First-principles data

monoclinic Cu<sub>2</sub>SnSe<sub>2</sub>S (Cc) by r2SCAN meta-GGA => calculated density 5.45 g/cm3, energy above the lowest-energy combination of other phases 20 meV atom⁻¹, cohesive energy E<sub>c</sub> 3.54 eV atom⁻¹